With GGA-PBEsol, we obtain for a single iron atom on the (111) face of palladium a d<sub>min</sub>(adatom–Pd) at the saddle point of the lowest-energy hopping path of 2.28 angstrom, an elevation above the unadsorbed surface's outermost atom at the activated state of the easiest hop of 1.64 angstrom, a net Bader charge at the saddle point of the lowest-energy hopping path of 0.60 e and an unsigned Hirshfeld spin moment of the adatom in the transition state for the easiest hop of 3.58 μ_B.